At the SevenNet-0 (machine-learned potential) level, ScNbO4 (Pnc2) shows a lowest optical phonon at the zone centre (negative if imaginary) of 131.3 cm⁻¹.

At the r²SCAN level, CaSO4 (I41/amd) shows a bulk modulus of 83 GPa. When CaSO4 (anhydrite, Cmcm) is measured, the bulk modulus is 56.1 GPa.

According to GGA-PBEsol, GaAl2As3 (Cmc21) (remark: doubtful) has a static dielectric constant of 13.

According to r²SCAN, ordered CoPt4Zn0.5Cd0.5 (I4/mmm) (under 15 GPa pressure) has a lowest optical phonon at the zone centre (negative if imaginary) of 12.61 cm⁻¹.

At the HSE06+D3 level, TeBr3 (Cm) shows a volume of 37 Å³/atom.

According to GGA-PBEsol, AgZn2BO4 (I-42m) has a formation energy of -1.5 eV/atom.

According to DFT-LDA, Pb3SeTe2 (Immm) ((001)-plane biaxial strain: +2%, cell clamped out of plane) has an energy relative to the unstrained cell of 9.428 meV/atom and a mean in-plane stress, positive in tension of 2.293 GPa.

According to r²SCAN, Mn3Fe5 (R32) (remark: doubtful: the cells may be in different spin or electronic states, so their differences needn't come from the stated change) has a formation energy of 0.2 eV/atom.